Computed values

crystal & system & theory & remark & result \\
\hline
InGaZnO$_4$ (amorphous) & In atom (bonded to 6 O at 2.12 to 2.26 Å), pristine structure from quench run 3 & r²SCAN & such values missed their lab check, which had only other elements; a learned potential made the glass & ¹¹⁵In quadrupole coupling C_Q (eQV_zz/h) -208 MHz; EFG asymmetry parameter η 0.20 \\
non-crystalline In–Ga–Zn oxide with [In]:[Ga]:[Zn] = 2:1:1 & In atom (bonded to 6 O; to 5 O without the defect; 3.17 Å from the defect) at interstitial H (charge -1; as a hydroxyl; nearest metals In at 2.7 Å, In at 2.8 Å, In at 2.9 Å, Ga at 2.9 Å and Ga at 2.9 Å) & LAK on r²SCAN geometries & such values missed their lab check, which had only other elements; a learned potential made the glass; metals trap two of the electrons, and in HSE06 such forms are almost never as stable as charge +1; includes a lasting rearrangement of the glass & ¹¹⁵In quadrupole coupling C_Q (eQV_zz/h) -89 MHz \\
amorphous In-Ga oxide (In:Ga = 3:1) & In atom (bonded to 6 O at 2.08 to 2.46 Å), defect-free, quenched sample 2 & r²SCAN with semicore states & such values missed their lab check, which had only other elements; a learned potential made the glass & ¹¹⁵In quadrupole coupling C_Q (eQV_zz/h) -267 MHz \\
In$_2$O$_3$ (amorphous) & In atom (bonded to 6 O; 3.49 Å from the defect) at an O vacancy holding two H (charge 0; as two H on metals; the missing O was bonded to 4 In; nearest metals In at 2.0 Å, In at 2.2 Å, In at 2.3 Å, In at 2.6 Å and In at 3.7 Å) & LAK on r²SCAN geometries & such values missed their lab check, which had only other elements; a learned potential made the glass & ¹¹⁵In quadrupole coupling C_Q (eQV_zz/h) -179 MHz \\
non-crystalline In–Ga–Zn oxide with [In]:[Ga]:[Zn] = 1:3:2 & In atom (with a share of the trapped electrons; neighbours O at 2.08, 2.19 and 2.37 Å; nearest metal Ga at 2.71 Å; 2.96 Å from the defect) at an O vacancy holding one H (charge -1; as H on metal; the missing O was bonded to 1 In and 2 Ga; nearest metals Ga at 1.8 Å, Ga at 2.0 Å, Ga at 2.8 Å, In at 3.0 Å and Zn at 3.3 Å) & HSE06 on r²SCAN geometries & such values missed their lab check, which had only other elements; a learned potential made the glass; metals trap two of the electrons, and in HSE06 such forms are almost never as stable as charge +1; includes a lasting rearrangement of the glass; the sign means little, as η is near 1 & ¹¹⁵In quadrupole coupling C_Q (eQV_zz/h) 432 MHz; EFG asymmetry parameter η 0.94 \\
amorphous indium gallium oxide with an atomic In:Ga ratio of 1:1 & In atom (bonded to 6 O; 2.70 Å from the defect) at interstitial H (charge -1; as a hydroxyl; nearest metals Ga at 2.4 Å, Ga at 2.5 Å, In at 2.7 Å, In at 2.7 Å and Ga at 2.7 Å) & LAK on r²SCAN geometries & such values missed their lab check, which had only other elements; a learned potential made the glass; metals trap two of the electrons, and in HSE06 such forms are almost never as stable as charge +1; includes a lasting rearrangement of the glass & ¹¹⁵In quadrupole coupling C_Q (eQV_zz/h) -362 MHz \\
amorphous In-Ga-Zn oxide (In:Ga:Zn = 4:2:3) & In atom (bonded to 4 O at 2.04 to 2.12 Å), defect-free, quenched sample 2 & r²SCAN & such values missed their lab check, which had only other elements; a learned potential made the glass & ¹¹⁵In quadrupole coupling C_Q (eQV_zz/h) -262 MHz; EFG asymmetry parameter η 0.53 \\
amorphous In-Ga-Zn oxide (In:Ga:Zn = 4:1:1) & In atom (bonded to 5 O at 2.05 to 2.19 Å), defect-free, quenched sample 3 & LAK on r²SCAN geometries & such values missed their lab check, which had only other elements; a learned potential made the glass & ¹¹⁵In quadrupole coupling C_Q (eQV_zz/h) -183 MHz \\
non-crystalline In–Ga–Zn oxide with [In]:[Ga]:[Zn] = 5:1:3 & In atom (bonded to 5 O at 2.06 to 2.53 Å), pristine structure from quench run 2 & LAK on r²SCAN geometries & such values missed their lab check, which had only other elements; a learned potential made the glass & ¹¹⁵In quadrupole coupling C_Q (eQV_zz/h) 276 MHz \\